Task: estimate the DFT-r2SCAN result for BeW6O12 (R3) (temperature: 300).
Answer: phonon thermal conductivity κ_ph in the direction where it is highest, from the Boltzmann equation with r2SCAN at 300 K 19.46 W m⁻¹ K⁻¹, lattice contribution to the thermal conductivity at 300 K (directional average, single isotope per element, r2SCAN + BTE) 17.82 W m⁻¹ K⁻¹, four-phonon scattering fraction for heat-carrying modes at 300 K from the Boltzmann transport equation with r2SCAN 2.2 %, Λ_50 at 300 K (phonon BTE, r2SCAN) 268.2 nm, lattice thermal conductivity along the a axis at 300 K from the Boltzmann transport equation with r2SCAN 16.86 W m⁻¹ K⁻¹ and κ_lat,b (300 K, BTE, r2SCAN) 16.86 W m⁻¹ K⁻¹

Q: What does r2SCAN+rVV10 give for Ag2ZnGeTe4 (Pc)?
A: The phonon thermal conductivity κ_ph in the direction where it is highest, from the Boltzmann equation with r2SCAN at 300 K is 1.05 W m⁻¹ K⁻¹.

Q: What does DFT-r2SCAN give for Ge3SiO8 (Pmmm) (temperature: 300)?
A: The phonon thermal conductivity κ_ph in the direction where it is highest, from the Boltzmann equation with r2SCAN at 300 K is 52.62 W m⁻¹ K⁻¹, the lattice contribution to the thermal conductivity at 300 K (directional average, single isotope per element, r2SCAN + BTE) is 40.66 W m⁻¹ K⁻¹, the four-phonon scattering fraction for heat-carrying modes at 300 K from the Boltzmann transport equation with r2SCAN is 2.5 %, the Λ_50 at 300 K (phonon BTE, r2SCAN) is 60.7 nm, the lattice thermal conductivity along the a axis at 300 K from the Boltzmann transport equation with r2SCAN is 29.89 W m⁻¹ K⁻¹ and the κ_lat,b (300 K, BTE, r2SCAN) is 33.88 W m⁻¹ K⁻¹.

Q: What does DFT-r2SCAN give for Ca2Y3In3Te8 (R-3m) (temperature: 300)?
A: The phonon thermal conductivity κ_ph in the direction where it is highest, from the Boltzmann equation with r2SCAN at 300 K is 1.41 W m⁻¹ K⁻¹, the lattice contribution to the thermal conductivity at 300 K (directional average, single isotope per element, r2SCAN + BTE) is 1.42 W m⁻¹ K⁻¹, the Γ_4ph/Γ_total of heat-carrying phonons (r2SCAN, 300 K) is 13 %, the Λ_50 at 300 K (phonon BTE, r2SCAN) is 17.2 nm, the lattice thermal conductivity along the a axis at 300 K from the Boltzmann transport equation with r2SCAN is 1.41 W m⁻¹ K⁻¹ and the κ_lat,b (300 K, BTE, r2SCAN) is 1.41 W m⁻¹ K⁻¹.

Q: What does r2SCAN+rVV10 give for Cu6HfTaTe7I (R3m) (temperature: 300)?
A: The phonon thermal conductivity κ_ph in the direction where it is highest, from the Boltzmann equation with r2SCAN at 300 K is 1.86 W m⁻¹ K⁻¹, the lattice contribution to the thermal conductivity at 300 K (directional average, single isotope per element, r2SCAN + BTE) is 1.53 W m⁻¹ K⁻¹, the four-phonon scattering fraction for heat-carrying modes at 300 K from the Boltzmann transport equation with r2SCAN is 12.2 %, the Λ_50 at 300 K (phonon BTE, r2SCAN) is 44.7 nm, the lattice thermal conductivity along the a axis at 300 K from the Boltzmann transport equation with r2SCAN is 1.36 W m⁻¹ K⁻¹ and the κ_lat,b (300 K, BTE, r2SCAN) is 1.36 W m⁻¹ K⁻¹.

Q: What does DFT-r2SCAN give for Pd6ThO8 (Fm-3m) (temperature: 300)?
A: The phonon thermal conductivity κ_ph in the direction where it is highest, from the Boltzmann equation with r2SCAN at 300 K is 32.92 W m⁻¹ K⁻¹, the lattice contribution to the thermal conductivity at 300 K (directional average, single isotope per element, r2SCAN + BTE) is 36.61 W m⁻¹ K⁻¹, the four-phonon scattering fraction for heat-carrying modes at 300 K from the Boltzmann transport equation with r2SCAN is 5.3 %, the Λ_50 at 300 K (phonon BTE, r2SCAN) is 196.2 nm, the lattice thermal conductivity along the a axis at 300 K from the Boltzmann transport equation with r2SCAN is 32.92 W m⁻¹ K⁻¹ and the κ_lat,b (300 K, BTE, r2SCAN) is 32.92 W m⁻¹ K⁻¹.

Q: What does r2SCAN+rVV10 give for AlN (F-43m) (temperature: 300, grain: 20)?
A: The phonon thermal conductivity κ_ph in the direction where it is highest, from the Boltzmann equation with r2SCAN at 300 K is 321.52 W m⁻¹ K⁻¹, the lattice contribution to the thermal conductivity at 300 K (directional average, single isotope per element, r2SCAN + BTE) is 321.87 W m⁻¹ K⁻¹, the four-phonon scattering fraction for heat-carrying modes at 300 K from the Boltzmann transport equation with r2SCAN is 2.0 %, the Λ_50 at 300 K (phonon BTE, r2SCAN) is 173.5 nm, the lattice thermal conductivity along the a axis at 300 K from the Boltzmann transport equation with r2SCAN is 321.52 W m⁻¹ K⁻¹ and the κ_lat,b (300 K, BTE, r2SCAN) is 321.52 W m⁻¹ K⁻¹.
Experimentally, AlN (wurtzite, P63mc) has a thermal conductivity of 2.85 W/(cm K) (300 K, highest measured value).

Task: estimate the DFT-r2SCAN result for HfTa3O6 (R-3) (temperature: 300).
Answer: phonon thermal conductivity κ_ph in the direction where it is highest, from the Boltzmann equation with r2SCAN at 300 K 14.34 W m⁻¹ K⁻¹, lattice contribution to the thermal conductivity at 300 K (directional average, single isotope per element, r2SCAN + BTE) 12.91 W m⁻¹ K⁻¹, four-phonon scattering fraction for heat-carrying modes at 300 K from the Boltzmann transport equation with r2SCAN 2.4 %, Λ_50 at 300 K (phonon BTE, r2SCAN) 151.2 nm, lattice thermal conductivity along the a axis at 300 K from the Boltzmann transport equation with r2SCAN 12.17 W m⁻¹ K⁻¹ and κ_lat,b (300 K, BTE, r2SCAN) 12.17 W m⁻¹ K⁻¹

Q: What does DFT-r2SCAN give for Cs2Li2HfO4 (C2/m) (temperature: 300)?
A: The phonon thermal conductivity κ_ph in the direction where it is highest, from the Boltzmann equation with r2SCAN at 300 K is 0.86 W m⁻¹ K⁻¹, the lattice contribution to the thermal conductivity at 300 K (directional average, single isotope per element, r2SCAN + BTE) is 0.77 W m⁻¹ K⁻¹, the four-phonon scattering fraction for heat-carrying modes at 300 K from the Boltzmann transport equation with r2SCAN is 24.0 %, the Λ_50 at 300 K (phonon BTE, r2SCAN) is 1.6 nm, the lattice thermal conductivity along the a axis at 300 K from the Boltzmann transport equation with r2SCAN is 0.73 W m⁻¹ K⁻¹ and the κ_lat,b (300 K, BTE, r2SCAN) is 0.86 W m⁻¹ K⁻¹.

Q: What does DFT-r2SCAN give for thorium(IV) phosphide (I-43d) (temperature: 300)?
A: The phonon thermal conductivity κ_ph in the direction where it is highest, from the Boltzmann equation with r2SCAN at 300 K is 4.46 W m⁻¹ K⁻¹, the lattice contribution to the thermal conductivity at 300 K (directional average, single isotope per element, r2SCAN + BTE) is 4.46 W m⁻¹ K⁻¹, the four-phonon scattering fraction for heat-carrying modes at 300 K from the Boltzmann transport equation with r2SCAN is 4.5 %, the Λ_50 at 300 K (phonon BTE, r2SCAN) is 36.6 nm, the lattice thermal conductivity along the a axis at 300 K from the Boltzmann transport equation with r2SCAN is 4.46 W m⁻¹ K⁻¹ and the κ_lat,b (300 K, BTE, r2SCAN) is 4.46 W m⁻¹ K⁻¹.

Task: estimate the DFT-r2SCAN result for GeSiO4 (Cmmm) (temperature: 300, grain: 20).
Answer: phonon thermal conductivity κ_ph in the direction where it is highest, from the Boltzmann equation with r2SCAN at 300 K 68.56 W m⁻¹ K⁻¹, lattice contribution to the thermal conductivity at 300 K (directional average, single isotope per element, r2SCAN + BTE) 55.04 W m⁻¹ K⁻¹, four-phonon scattering fraction for heat-carrying modes at 300 K from the Boltzmann transport equation with r2SCAN 2.4 %, Λ_50 at 300 K (phonon BTE, r2SCAN) 63.6 nm, lattice thermal conductivity along the a axis at 300 K from the Boltzmann transport equation with r2SCAN 47.82 W m⁻¹ K⁻¹ and κ_lat,b (300 K, BTE, r2SCAN) 41.32 W m⁻¹ K⁻¹

Task: estimate the DFT-r2SCAN result for Cs2Nd2(SeO3)(TeO3)I4 (P21/m) (temperature: 300).
Answer: phonon thermal conductivity κ_ph in the direction where it is highest, from the Boltzmann equation with r2SCAN at 300 K 0.45 W m⁻¹ K⁻¹, lattice contribution to the thermal conductivity at 300 K (directional average, single isotope per element, r2SCAN + BTE) 0.38 W m⁻¹ K⁻¹, four-phonon scattering fraction for heat-carrying modes at 300 K from the Boltzmann transport equation with r2SCAN 25.0 %, Λ_50 at 300 K (phonon BTE, r2SCAN) 1.7 nm, lattice thermal conductivity along the a axis at 300 K from the Boltzmann transport equation with r2SCAN 0.45 W m⁻¹ K⁻¹ and κ_lat,b (300 K, BTE, r2SCAN) 0.45 W m⁻¹ K⁻¹